| Compound | Space group | System | Theory | Remark | Result |
|---|---|---|---|---|---|
| Ta2NiSe7 (tantalum nickel selenide) | C2/m | r²SCAN geometry, b < a < c setting | HSE06 + Boltzmann transport with a constant relaxation time | the same calculation in r2SCAN missed its lab check on Hall coefficients for a constant mean free path; without dispersion, so weakly bound layers or chains may lie too far apart; its Fermi surface is small, so slight doping could change this greatly; so anisotropic that a polycrystal's value can lie far from the mean | orientation-averaged normal Hall coefficient at 295 K (low field, negative for n-type conduction) 93.5 ×10⁻¹⁰ m³/C |
| Ga on Si's site near the interface of Si3N4 on the polar faces of Al0.25Ga0.75N | - | 1.9 Å into the amorphous Si3N4 from interface 1, the metal face, (0001), of Al0.25Ga0.75N against Si3N4, at a site bonded to 4 N, Fermi level at the VBM of Al0.25Ga0.75N, against α-Ga and Si | HSE06 | one site in one model; includes a wider rearrangement of the stack; the defect moves or rebonds away from this site; a hybrid's energy for a metal is a doubtful reference; not checked against measurements | ΔEf, charge state +1 1.61 eV |
| reaction Ni(Me-amd)2* → Ni(CH3NC(CH3)NCH2)(Me-amd)* + H* on Ni/Si-terminated NiSi(111) precovered with 3.9 I per nm² | - | 1.54 nm² cell, Me-amd: N,N'-dimethylacetamidinate | RPBE//rev-vdW-DF2 | the surface itself rearranges; the layer rearranges into a higher form than its reference, and a lower one may exist; an adsorbed state may be short-lived; it may split as it lands; the barrier may be far too high, as the path may not begin at the reactant's lowest pose | intrinsic activation energy of the surface step, from the adsorbed reactant 1.29 eV |
| 4H-SiC | P63mc | substitutional Ag impurity at the Si site, 4H polytype, charge -1, spin 1, on the hexagonal site of Si, about C3v symmetry, nucleus: Ag with 4 C at 2.13 to 2.15 Å, part of the defect, 2.14 Å from the atom with the most spin | PBEsol on HSE06 geometries | - | integrated spin magnetization in the atom's Voronoi volume 0.343 electrons |
| gas-phase dissociative electron attachment e⁻ + SbCl2(NEt2) → SbCl(NEt2)⁻ + Cl | - | - | CCSD(T)//ωB97X-D3(BJ) | not checked against measurements | thermodynamic threshold (T = 0 K) 1.91 eV |
| amorphous indium-zinc oxide (2:1 In:Zn) | - | O atom (bonded to 3 In and 1 Zn; 3.75 Å from the defect) at interstitial H (charge -1; as a hydroxyl; nearest metals In at 2.4 Å, In at 2.7 Å, In at 2.7 Å, In at 2.8 Å and Zn at 2.8 Å) | r2SCAN | not checked against measurements; a learned potential made the glass; the structure isn't a minimum in HSE06; it may ionize in a larger cell; metals trap two of the electrons, and in HSE06 such forms are almost never as stable as charge +1; without the cell's charged background, about 0.2 eV higher per unit of positive charge; with the core hole its sign may differ | O 1s binding energy shift without final-state effects, relative to the O average in the defect-free film -0.08 eV; initial-state chemical shift of the O 1s XPS binding energy from the same atom's defect-free value -0.09 eV |
| c-In2O3 | - | interstitial F atom, net magnetization 2 μB (q = +1), 1 μB (q = 0) | HISS + one-dimensional multiphonon theory with HSE06 coupling | the same atoms are lower as another defect; the host also self-traps holes; from an extrapolated curve; such values missed their lab check badly, and real capture can be far faster | hole capture cross-section σp at 300 K via direct multiphonon emission, defect charge q = 0 before capture 1e-15 cm² |
| bare monoclinic ZrO2(-111) | - | reaction TiCl4 → TiCl3* + Cl* (dissociative adsorption), 1.33 nm² cell | HSE06-D3(BJ)//r2SCAN+rVV10 | not checked against measurements | pre-reaction adsorption energy (negative = energetically favorable) -3.39 eV; ΔE_rxn (separated reactants → product) -3.39 eV; reaction energy referenced to the separated reactants, for the most favourable site found -3.43 eV |
| clean Si0.25Ge0.75(001)-2×1 | - | band of the Si-H stretch of SiH bonded to two Ge and Si (one mode per cell) at the reacting site after the step BH3(g) → BH2* + H* (at the two atoms of one dimer (bare Si and bare Si)), 2.5 nm² cell | rev-vdW-DF2 | the product may have lower forms | harmonic wavenumber 2037 cm-1 |
| AlSb (aluminum antimonide) | F-43m | Al knock-on, PKA coordinated by 4 Sb, 144-atom supercell, 0 K, recoil direction [-1 -0.72 0.65], 11° from the direction to a bonded neighbor, impact parameter 0.5 Å with the Sb atom 2.6 Å ahead, single trajectory, PKA energy 18.8 eV | r2SCAN | not checked against measurements; run without spin, though a magnetic state lies lower | stored energy E_stored of the displacement damage after structural relaxation 4.35 eV |
| anatase TiO2 | I41/amd | Co on Ti's site, net spin 3 μB at charge 0 and 4 μB at charge -1, in a metastable form at charge 0 | r2SCAN | the same atoms are lower as another defect; a lower electronic state was found; the carrier changes its orbital on the way; the host also self-traps holes; from an extrapolated curve; such barriers missed their lab check, and real ones can be far lower | hole capture barrier Eb (classical, CCD, initial charge state q = -1) 0.00 eV |
| CH3CH2I adsorbed on Ru(0001) precovered with 1.9 (MeCp) per nm² | - | 1.59 nm² cell | optB88-vdW//rev-vdW-DF2 | the same calculation in rev-vdW-DF2 missed its lab check on clean surfaces; the clean surface's cell may differ in width | change in E_ads with respect to the pristine surface (positive = less strongly bound) 0.18 eV |
| gas-phase dissociative electron attachment e⁻ + PtMe3(NH2) → PtMe2(NH2)⁻ + CH3 | - | - | CCSD(T)//ωB97X-D3(BJ) | not checked against measurements | thermodynamic threshold (T = 0 K) -0.10 eV |
| zinc-blende GaAs | F-43m | Li on Ga's site, charge -2, Td symmetry, atom: the defect's Li, with 4 As as neighbours | r2SCAN | - | largest principal self-force constant with all other atoms frozen 4.91 eV/Å²; middle eigenvalue of the on-site force-constant matrix with all other atoms held fixed 4.90 eV/Å²; smallest eigenvalue of the on-site force-constant matrix with all other atoms held fixed 4.90 eV/Å² |
| single Ar atom inserted into amorphous Ti35Al15N50 | - | in one cell, at the highest saddle of the easiest endless path, with nearby atoms Ti 2.20, Al 2.32, Ti 2.33, N 2.41 Å away | r2SCAN | a learned potential made the glass | atoms-in-molecules (AIM) net charge on the Ar atom -0.15 e; partial atomic volume Ω_Ar (rough estimate) 33.9 Å³; change in the cell's magnetic moment on adding Ar -0.58 Bohr magnetons; largest shift in a host atom's position (one nitrogen atom) 1.96 Å |
| Cu | Fm-3m | Pt solute atom at the (111) surface, 12.4 Å terraces separated by type-A steps on unreconstructed (557), one Pt for every 7.6 Å of step, taking Pt embedded at a topmost-layer Cu site in the terrace center as the reference | PBEsol | not checked against measurements | relative energy of the solute on a step-edge Cu lattice site 0.29 eV; site energy for substitution of a top-layer Cu atom at the foot of the step -0.06 eV; site energy E_site as an adatom attached to the step edge (bulk reference for the extra host Cu atom) 0.90 eV; terrace adatom site energy E_site (bulk reference for the extra host Cu atom) 2.03 eV |
| gaseous CoCp(CO)(thf) | - | name: carbonyl(cyclopentadienyl)(tetrahydrofuran)cobalt | binary-encounter-Bethe (BEB) theory on G0W0 levels//ωB97X-D3(BJ) | not checked against measurements; a ground state's spin is unsure | electron-impact total ionization cross section (TICS) at 50 eV 29.9 Å²; electron-impact total ionization cross section (TICS) at 70 eV 32.3 Å²; electron-impact total ionization cross section (TICS) at 100 eV 32.1 Å²; electron-impact total ionization cross section (TICS) at 200 eV 26.7 Å²; electron-impact total ionization cross section (TICS) at 500 eV 16.4 Å²; electron-impact total ionization cross section (TICS) at 1000 eV 10.1 Å² |
| Si dangling bond (backed by three C) with Sb in place of the Si near the interface of nitrided SiO2 on the polar faces of 4H-SiC | - | interface 1 of nitrided SiO2 on Si-face 4H-SiC (0001), 0.7 Å into the 4H-SiC | HSE06 | one site in one model | net magnetic moment (spin only) in charge state 0 0.00 Bohr magnetons; nearest-neighbor distance of the Sb atom, to C, charge state 0 2.176 Å; IAO charge of the Sb atom, charge state 0 0.83 e |
| bare rutile GeO2(110) | - | ordered monolayer of the sulfonic acid C6H6O3S (R-SO3H → RSO3* + H*, R = phenyl, H* on a surface anion), areal density 3.74 nm⁻², 2-molecule supercell | rev-vdW-DF2 | not checked against measurements; sensitive to the slab's thickness | reaction energy per molecule relative to the uncoated surface and gas-phase molecules (negative = favorable) -2.25 eV; monolayer formation energy per unit area from the uncoated surface and the gas (negative if favourable) -8.4 eV/nm² |
| wurtzite GaN | P63mc | Be on Ga's site next to interstitial F, charge -1, spin 1/2, about Cs symmetry, nucleus: F with 1 Be at 1.54 Å, part of the defect, 2.05 Å from the atom with the most spin | r2SCAN on HSE06 geometries | - | integrated spin magnetization in the atom's Voronoi volume 0.106 electrons |
| a bilayer of HfSSe (S-Hf-Se from the bottom) on HfS2 in AbC BaC stacking | - | sites lettered from the bottom, anions in capitals, strained to a common lattice | optB86b-vdW | not checked against measurements; sensitive to the choice of valence shells | E_tot − E_tot(AbC AcB stacking) -1.27 meV per unit cell; vertical distance between the nearest atomic planes of adjacent layers 3.024 Å |
| CoCl2(10-14) with one added CoCl2 unit | - | reaction Co(OCH3)* + Cl* + CH3OH(g) → Co(OCH3)2* + HCl(g) at the added Co atom (originally bonded to 4 Cl), 1.49 nm² cell | r2SCAN+rVV10 | not checked against measurements | energy change on ligand uptake 0.39 eV |
| HfSiO4 | I41/amd | Y on Hf's site, charge 0, spin 1/2, about C1 symmetry, nucleus: Y with 8 O at 2.21 to 2.39 Å, part of the defect, 4.8 Å from the atom with the most spin | r2SCAN on HSE06 geometries | the defect's images may have set the spin's place; the isotropic part lacks core polarization | A_iso(⁸⁹Y) -1.93 MHz; ⁸⁹Y uniaxial hyperfine constant (A∥ − a_iso)/2 -1.00 MHz |
| pristine am-Al2O3 surface | - | surface Al atom (bonded to 5 O, and to F of the adsorbate; 0.9 Å below the adsorbate-free surface's top heavy atom) beside reacted WF6 (split into F5W (on Al and O) and F (on Al)), adsorbed at a surface density of 0.90 × 10¹⁴ per cm² | r2SCAN ΔSCF on r2SCAN+rVV10 geometries | its lab check passed, but had no case like this; one small patch, and a learned potential made the glass; its calibration, in a metal, may not carry over; other products may be lower | Al 2p3/2 BE (vs. E_vac of the adsorbate-free surface, one-point calibration to experiment) 80.86 eV |
| β-phase Si3N4 (0001) surface functionalized with NH2 at 6.0 groups/nm² and NH at 6.0 groups/nm² | - | etch step (*N)2(*NH)Hf(NH2) + HF(g) → (*N)2(*NH)HfF + NH3(g) (HF replacing NH2; Hf in place of the reacting Si atom; the site also has a dative bond to *NH), in-plane cell area of 1.50 nm² | r2SCAN+rVV10 | this method missed its lab check on barriers; a higher saddle may lie on the way; the saddle covers only a later part of the step; the saddle may be that of another motion | barrier height above the first point on the reaction path 0.27 eV; ΔETS vs. isolated reactants -1.66 eV; overall Ea (max. rise from any state to a later one, incl. desorption) 0.55 eV |
| wurtzite GaN with In on 8.33% of the cation sites | - | (0001) film at +1% biaxial strain, one quasi-random Ga44In4N48 cell, uniform polarization reversal through the layered hexagonal structure | LDA | not checked against measurements | ferroelectric switching barrier 519.3 meV per formula unit; energy of the switched state relative to the initial state, with the dopant sites unchanged 0.0 meV per formula unit; spontaneous polarization Ps (half the switched charge along c) 129.9 μC/cm2 |
| HfZrO4 | Pc | vacancy of O next to a vacancy of Zr, on the O site with 1 Hf + 2 Zr neighbours at a mean 2.11 Å, net spin 1 μB at charge -1 and 0 μB at charge -2 | HSE06 | one charge is never the lowest (negative U); such energies were too low in their lab check | vertical PL energy, conduction band electron captured by the defect at q = -1 2.68 eV; E_abs for electron photoemission to the conduction band from q = -2 (vertical) 5.47 eV |
| supported Nb_4 cluster on 1L HfS2 (1T polytype) | - | - | r2SCAN+rVV10 | this method missed its lab check; reactions weren't searched for, so a lower one may exist | relative energy of the surface-bond-cleaving geometry versus the lowest-lying intact geometry -0.26 eV |
| MgF2(110) | - | reaction Mg* + 2 F* + en(g) → Mg vacancy + MgF2(en)(g) (en = ethylenediamine) at a top Mg atom (originally bonded to 5 F), cell area 1.58 nm² | HSE06-D3(BJ)//r2SCAN+rVV10 | not checked against measurements | energy change of the overall reaction per etched atom 3.87 eV |
| gas-phase protolysis WH2Cp2 + HBr → WH2CpBr + CpH | - | - | ωB97X-D3(BJ) | - | S(products) − S(reactants) at 298 K and 1 bar 55.4 J/(mol K); ΔZPE of reaction 4.2 kJ/mol |
| beta-Ga2O3 (010) (clean surface) | - | surface Ga atom (bonded to 5 O; 1.7 Å below the adsorbate-free surface's top heavy atom) beside reacted B2H6 (split into B2H5 (on O) and H (on Ga)), adsorbed at a surface density of 0.73 × 10¹⁴ per cm² | PBEsol ΔSCF on r2SCAN+rVV10 geometries | its lab check passed, but had no case like this; the surface is metastable, as it has a lower form; other products may be lower | Ga 2p3/2 chemical shift referenced to the substrate's own Ga 2p3/2 line 0.07 eV |
| amorphous indium-gallium oxide (1:2 In:Ga) | - | O atom (bonded to 2 In and 2 Ga; 2.88 Å from the defect) at an O vacancy holding two H (charge 0; as two H on metals; the missing O was bonded to 2 Ga; nearest metals Ga at 1.7 Å, Ga at 1.9 Å, Ga at 2.6 Å, In at 3.4 Å and In at 3.5 Å) | r2SCAN | not checked against measurements; a learned potential made the glass; includes a lasting rearrangement of the glass; with the core hole its sign may differ | O 1s binding energy shift without final-state effects, relative to the O average in the defect-free film 0.65 eV; initial-state chemical shift of the O 1s XPS binding energy from the same atom's defect-free value 0.01 eV |